Calculated properties

Task: estimate the ωB97M-V//ωB97X-D3(BJ) result for gaseous MoClI3 (remark: the singlet is spin-contaminated, so the true gap may be twice this).
Answer: relative energy of the singlet (triplet taken as zero) 33.5 kJ mol⁻¹

Q: What does ωB97M-V//ωB97X-D3(BJ) give for gaseous RhHCl3I (remark: the singlet is spin-contaminated, so the true gap may be twice this; a species has a lower, rearranged form)?
A: The relative energy of the singlet (triplet taken as zero) is 4.1 kJ mol⁻¹.